Computed values

Formula	System	Theory	Remark	Site-projected s spin magnetisation (PAW sphere) [electrons]	Atomic p spin population (PAW sphere) [electrons]	d-orbital spin population in the atom's PAW sphere [electrons]
low-density a-InGaZnO4 (ρ = 5.24 g/cm³)	Ga atom (neighbours O at 1.82, 1.83, 1.85 and 1.89 Å; nearest metal Zn at 3.13 Å; 4.71 Å from the defect) at an O vacancy (charge +1; the missing O was bonded to 2 Ga and 1 Zn; nearest metals Ga at 1.8 Å, Zn at 2.1 Å, Ga at 2.7 Å, Zn at 3.1 Å and Zn at 3.6 Å)	LAK on r2SCAN geometries	a learned potential made the glass; this form is never the stable one in HSE06	0.003	0.003	0.001